DFT results

Q: What does r²SCAN give for tetragonal CaNi₂Zn₉ (#141)?
A: The interband ε2 (3 eV) is 12 and the interband ε2 (5 eV) is 5.4.

Task: estimate the r²SCAN result for trigonal Sc₃MgGa₂ (#164).
Answer: interband ε2 (0.5 eV) 23, interband ε2 (0.75 eV) 20, interband ε2 (1 eV) 17, interband ε2 (1.25 eV) 22, interband ε2 (1.5 eV) 33 and interband ε2 (2 eV) 25

Task: estimate the r²SCAN result for tetragonal YPdPt₂ (#123).
Answer: interband ε2 (3 eV) 22 and interband ε2 (5 eV) 9.8

Q: What does r²SCAN give for tetragonal MoPt₂Au (#123)?
A: The interband ε2 (3 eV) is 17 and the interband ε2 (5 eV) is 8.1.

Q: What does r²SCAN give for SrMg2Pt3 (P6/mmm)?
A: The interband ε2 (3 eV) is 7.6 and the interband ε2 (5 eV) is 4.7.

Task: estimate the r²SCAN result for orthorhombic Ti₅TaIr₆ (#71).
Answer: interband ε2 (3 eV) 25 and interband ε2 (5 eV) 15

Q: What does r²SCAN give for orthorhombic RhPtGe₂ (#31)?
A: The interband ε2 (3 eV) is 17 and the interband ε2 (5 eV) is 12.

Task: estimate the r²SCAN result for orthorhombic Ba₃Pd₂Al₉ (#71).
Answer: interband ε2 (3 eV) 12 and interband ε2 (5 eV) 6.0

Task: estimate the r²SCAN result for tetragonal ZrPtCu (#107).
Answer: interband ε2 (0.5 eV) 0.03, interband ε2 (0.75 eV) 1.4, interband ε2 (1 eV) 8.4, interband ε2 (1.25 eV) 19, interband ε2 (1.5 eV) 19 and interband ε2 (2 eV) 17

Q: What does r²SCAN give for tetragonal ordered In₀.₅Ga₂.₅Sn₂ (#123)?
A: The interband ε2 (0.5 eV) is 142, the interband ε2 (0.75 eV) is 78, the interband ε2 (1 eV) is 47, the interband ε2 (1.25 eV) is 35, the interband ε2 (1.5 eV) is 27 and the interband ε2 (2 eV) is 19.

Task: estimate the r2SCAN+rVV10 result for monoclinic SiSe₂F₅ (#12).
Answer: interband ε2 (3 eV) 1.3 and interband ε2 (5 eV) 5.2

Q: What does r²SCAN give for La2Zn3 (Fdd2)?
A: The interband ε2 (3 eV) is 7.9 and the interband ε2 (5 eV) is 7.2.